Computed values

ordered spinel Mn3Cu3O8 by HSE06 → calculated smallest direct band-gap energy E_g,dir 0.72 eV
LuScO3 in P63cm by r²SCAN → hole effective mass in the ab plane 5.8 m0, effective mass of holes in the c direction 2.3 m0
trigonal InFeAg2O4 in P-3m1, #164 by r²SCAN+U → density-of-states mass of conduction electrons 0.42 m0, 300 K effective density of conduction-band states N_C 6.7e+18 cm^-3, separation between the lowest conduction band and the next one of the same spin 0.73 eV, effective mass (holes) 2.9 m0, density of states effective mass of holes 4.9 m0, valence-band effective DOS at 300 K 2.7e+20 cm^-3
tetragonal SnInPt5 in P4/mmm, #123 by r²SCAN → mean Bader basin volume V_Bader of Pt 18.9 Å3, mean Bader basin volume V_Bader of In 12.7 Å3, mean Bader basin volume V_Bader of Sn 15.5 Å3